## Pt(111) (clean surface), surface Pt atom (bonded to 9 Pt, and to O of the adsorbate; level with the adsorbate-free surface's top heavy atom) beside intact adsorbed iPrOH, coverage 0.94 × 10¹⁴ cm⁻²
r2SCAN+rVV10 results
length of the shortest platinum–platinum bond: 2.78 angstrom
longest Pt-Pt bond distance: 2.83 angstrom
surface–adsorbate Pt–O bond length: 2.26 angstrom

## amorphous phase of In-Ga-Zn-O with 1:2:1 cation stoichiometry, Ga atom (neighbours O at 1.88, 1.88, 1.95, 2.02 and 2.08 Å; nearest metal Ga at 2.78 Å; 3.63 Å from the defect) at an O vacancy (charge +2; the missing O was bonded to 1 In and 3 Ga; nearest metals In at 2.0 Å, Ga at 2.3 Å, Ga at 2.3 Å, Ga at 2.6 Å and Ga at 3.4 Å)
r2SCAN meta-GGA results
remark: such values missed their lab check; a learned potential made the glass; includes a lasting rearrangement of the glass
⁷¹Ga QCC (C_Q): -16.1 MHz
quadrupole asymmetry parameter η: 0.76

## bare tetragonal SrTiO3(001), TiO2-ended, ordered monolayer of the thiol C4H10S (R-SH → RS* + H*, R = butyl, H* on a surface anion)
rev-vdW-DF2 results
remark: this kind of calculation missed its lab check; at one density or more, protons moved, so the layer isn't quite the equation's product
surface coverage giving the lowest energy per molecule, out of 3.3 and 4.95: 4.95 molecules/nm²

## gaseous NOI, name: iodooxonitrogen
G0W0@ωB97X-D3(BJ)//ωB97X-D3(BJ) results
binding energy of occupied level 1 counted down from the HOMO, degenerate levels counted once: 9.9 eV
binding energy of occupied level 2 counted down from the HOMO, degenerate levels counted once: 9.9 eV
binding energy of occupied level 3 counted down from the HOMO, degenerate levels counted once: 9.9 eV
binding energy of occupied level 4 counted down from the HOMO, degenerate levels counted once: 17.6 eV
binding energy of occupied level 5 counted down from the HOMO, degenerate levels counted once: 18.0 eV
binding energy of occupied level 6 counted down from the HOMO, degenerate levels counted once: 18.4 eV

## wurtzite GaN (#186), fluorine–boron complex (F_i–B_Ga), charge 0, spin 1/2, about Cs symmetry, nucleus: N with 4 Ga at 1.90 to 1.96 Å, 2.63 Å from the atom with the most spin, mean of 2 alike
HSE06 hybrid DFT results
integrated p spin density inside the atomic PAW sphere: 0.021 electrons

## the reaction Si3H8* → SiH3SiH2* + SiH3* on Si-terminated PtSi(011) (axes b < a < c) precovered with 3.8 CH2CHCH2 per nm², 1.58 nm² cell
RPBE//rev-vdW-DF2 results
remark: not checked against measurements
reaction energy at infinite separation of the adsorbed species: -0.52 eV

## F_O defect in amorphous InGaZnO4 with a low mass density of 4.75 g cm⁻³, O site, defect-free cell: d(O–Ga) = 1.88 Å, d(O–Zn) = 2.01 Å, d(O–In) = 2.26, 2.45 Å
HISS results
remark: a learned potential made the glass; not checked against measurements; one site in one model; includes a lasting rearrangement of the glass
Fermi level, counted upwards from the conduction band minimum, at which the ion takes two electrons and parts into a neutral O vacancy and a distant ion (charge +1): 0.39 eV

## GaAs (#216), Si on Ga's site at the Ga core of the Frank partial of vacancy type, b = 1/3⟨111⟩, line direction ⟨110⟩, stacking fault on (111), lowest-energy core structure found, one defect per 16.0 Å of dislocation line
HSE06 on r2SCAN geometries results
remark: the same calculation in r2SCAN missed its lab check in Si; includes the potential of a charged line, which depends on the cell
defect–dislocation interaction energy at defect charge q = +1, with attraction counted as positive: 0.56 eV

## a-SiO2 bearing 4.1 Si–CH3 groups per nm², one impact of a neutral 15 eV Ar atom, θi = 0°, impact parameters 0.98 Å to H (1.2 Å above the top) and 1.54 Å to H (1.4 Å above the top), T = 0 K, depth zero at the host's topmost atom and positive inward
r2SCAN molecular dynamics results
remark: one trajectory, not a mean; a learned potential made the glass
distance of the incident particle from the nearest target atom 1.3 fs into the simulation: 2.97 angstrom
distance of the incident particle from the nearest target atom 8.8 fs into the simulation: 2.39 angstrom
distance of the incident particle from the nearest target atom 16.3 fs into the simulation: 1.98 angstrom
distance of the incident particle from the nearest target atom 25.3 fs into the simulation: 1.97 angstrom
distance of the incident particle from the nearest target atom 31.3 fs into the simulation: 1.98 angstrom
distance of the incident particle from the nearest target atom 35.8 fs into the simulation: 1.89 angstrom

## indium zinc oxide (amorphous, 1 In per 2 Zn), O atom (bonded to 1 In and 3 Zn; 3.24 Å from the defect) at an O vacancy (charge +2; the missing O was bonded to 1 In and 3 Zn; nearest metals Zn at 1.8 Å, In at 2.5 Å, Zn at 2.5 Å, Zn at 2.6 Å and In at 3.3 Å)
LAK on r2SCAN geometries results
remark: such values missed their lab check; a learned potential made the glass; includes a lasting rearrangement of the glass
¹⁷O NMR quadrupolar coupling parameter C_Q: 2.98 MHz

## clean Ge(001)-(2×1) surface, reaction H2Se(g) → SeH* + H* (dissociative adsorption) at neighbouring atoms of two dimers in one row (bare Ge and bare Ge), 2.56 nm² supercell
r2SCAN+rVV10 results
d(Se–Ge) at the TS (bond formed): 2.56 angstrom
d(H–Ge) at the TS (bond formed): 1.98 angstrom
R(Se-H) in the transition-state geometry, bond broken: 1.70 angstrom
lower bound on the imaginary frequency of the transition state: 228 1/cm

## hexagonal La2O3 (P-3m1), Y on La's site next to interstitial H, charge -1, Cs symmetry, local vibrational mode: the 3rd highest of 4
r2SCAN meta-GGA results
harm. freq.: 754 1/cm
vibrational wavenumber in the harmonic approximation using a cell with 70 sites and a single k point: 754 1/cm
ω_harm (defect H → D): 597 1/cm

## HfN (#225), free-standing 0.39 nm thick (111) film, 3 atomic layers, Hf-terminated on both sides, T = 300 K, transport along [1-21]
RPBE on rescaled r2SCAN geometries results
remark: not checked against measurements
ballistic conductance normalised to width: 5.47 G₀/nm
specific ballistic conductance Gb/A: 1.07 ×10¹⁵ S/m²
ballistic conductance per unit area normalised by its bulk value: 0.948
conductivity normalised by its bulk value at the same constant τ: 0.475
relative contribution of the majority spin channel to the total ballistic conductance: 25 %

## CoSi (#198), added Si atom, in a Co site, the original Co pushed off it
RPBE + defect scattering theory results
remark: not checked against measurements; only the initial slope, as a whole at.% may add far less; may not be converged with the cell's size; less reliable, as a host atom has left its site
residual resistivity per atomic percent in the dilute limit: 1470 μΩ cm per at.%

## zinc-blende GaP, interstitial ruthenium, in the lowest-energy configuration along its migration path
DFT (PBEsol) results
remark: not checked against measurements
diagonal component of the isotropic elastic dipole tensor, P11 = P22 = P33 (charge state 0, positive for lattice expansion): 3.2 eV

## amorphous Al2O3 surface carrying 7.2 × 10¹⁴ OH/cm², band of the bend of OH bonded to Al and Hf (one mode per cell) at the reacting site after the step O-H* + HfCl4 → O-HfCl3* + HCl, 1.1 nm² surface cell
DFT (PBEsol) results
remark: such values missed their lab check in r2SCAN+rVV10; one small patch, and a learned potential made the glass; other bonds also changed, which the equation doesn't show; the product may have lower forms
harm. freq.: 826 1/cm

## C2H5 adsorbed on Al/Ru-terminated RuAl(110), supercell area of 1.01 nm²
rev-vdW-DF2 results
remark: not checked against measurements
integral formation energy per adsorbate at 1.0 nm⁻², CH4(g)/H2(g) references: 0.79 eV
integral formation energy per adsorbate at 2.0 nm⁻², CH4(g)/H2(g) references: 0.76 eV
integral formation energy per adsorbate at 3.0 nm⁻², CH4(g)/H2(g) references: 0.78 eV
integral formation energy per adsorbate at 3.9 nm⁻², CH4(g)/H2(g) references: 0.77 eV
integral formation energy per adsorbate at 4.9 nm⁻², CH4(g)/H2(g) references: 1.00 eV
integral formation energy per adsorbate at 5.9 nm⁻², CH4(g)/H2(g) references: 1.11 eV

## sulfur at the (11-22)[1-100] symmetric tilt grain boundary in hcp ruthenium, A = 0.95 nm² per solute
r2SCAN meta-GGA results
remark: only its sign was checked against measurements; the host has moments that may be an artifact
Rice-Wang strengthening energy per solute atom (positive = strengthening, negative = embrittling), solute left at its as-cleaved site: -3.32 eV
change in the Griffith work of interfacial separation due to the solute (solute left at the site where cleavage finds it): -0.56 J/m²

## hydroxylated monoclinic ZrO2(-111) (bridging OH density 4.5 nm⁻²), band of the Hf-Cl stretch of Cl bonded to Hf (one mode per cell) at the reacting site after the step O-HfCl3* + H2O → O-HfCl2(OH)* + HCl (earlier: HfCl4 binds at O-H and loses Cl as HCl), 1.3 nm² surface cell
rev-vdW-DF2 results
remark: the product may have lower forms
mean internuclear distance r of the bonds taking part in the stretch: 2.389 angstrom

## an O vacancy with added S near the interface of amorphous HfO2 on amorphous InGaZnO4, 0.0 Å into the amorphous HfO2 from interface 1
HSE06 hybrid DFT results
remark: one site in one model; one charge is only metastable; the glass itself may hold the carrier; the passivant doesn't stay bonded at the defect; the defect moves or rebonds away from this site; includes a wider rearrangement of the stack; this method missed its lab check
Fermi level above the amorphous InGaZnO4 VBM at which charge states +6 and +5 have equal formation energy: 3.05 eV

## amorphous phase of In-Ga-Zn-O with 10:1:1 cation stoichiometry, O atom (bonded to 3 In at 2.07 to 2.14 Å), pristine structure from quench run 7
r2SCAN with semicore states results
remark: such values missed their lab check; a learned potential made the glass
¹⁷O NMR quadrupolar coupling parameter C_Q: 4.55 MHz

## bare Si(100), with buckled dimers (p(2×2)), surface Si atom (bonded to 3 Si, and to Mo of the adsorbate; 0.2 Å below the adsorbate-free surface's top heavy atom; one of 2 alike) beside reacted MoCl5 (split into Cl3Mo (on Si) and 2 × Cl (on Si)), coverage 0.85 per nm²
r2SCAN on r2SCAN+rVV10 geometries results
remark: other products may be lower
ground-state q_Bader(Si): 0.02 e
final-state partial charge on Si from Bader analysis, including the charge of the core hole: -1.24 e

## O vacancy with added H near the amorphous Hf0.5Zr0.5O2/amorphous SiO2 interface, distance from interface 1 into the amorphous Hf0.5Zr0.5O2: 0.3 Å
HSE06 hybrid DFT results
remark: one site in one model; this method missed its lab check
isotropic Zr-91 hyperfine coupling constant of the atom with the largest spin density, charge state 0: 96.6 MHz

## MgAl2O4 with an amorphous structure, reaction Mg-O + HF → Mg-F + H-O of one molecule with one Mg-O bond, at one 2.12 Å bond picked for a low product, with the attacked Mg bonded to 5 O, and the leaving O to 1 Al and 3 Mg at angles of 83°, 88° and 128° to the bond, in the product
r2SCAN+rVV10 results
remark: a learned potential made the glass; other bonds change too; the molecule falls apart with no barrier; the attacked bond doesn't fully break
Mg···O separation of the attacked centre and the leaving atom: 2.23 angstrom
internuclear distance r between the attacked magnesium and the fluorine of the attacking molecule: 1.91 angstrom
distance d(F–H) between the molecule's F and the H being transferred: 2.69 angstrom
r(leaving O···transferred H): 0.98 angstrom